DFT results

TiN(111) with a full O layer on the sites of the next N layer and one third of the O terminated by H, versus amorphous HfO2 (6.7 OH/nm²), initial uptake of MoO2Cl2 after the inhibitor (dimethylamino)trimethylsilane (100 Pa; a layer with a one-molecule gap in each cell wherever it stays), precursor partial pressure 10 Pa
functional: transition-state theory on r²SCAN+rVV10 (no better than guessing on published processes)
remark: this method missed its lab check on sticking probabilities; first steps on ideal surfaces, not a film's selectivity; one patch of a glass that a learned potential made; the limits are for a further step that takes 1 s or no time; this approach missed its lab check on selectivity; uptake on oxidised TiN is rough
lower limit of log10 of the uptake rate on oxidised TiN over that on HfO2 at 250 °C: -1.5
upper limit of the common logarithm of the ratio of the uptake rate on oxidized TiN to that on HfO2 at 250 °C: 0.0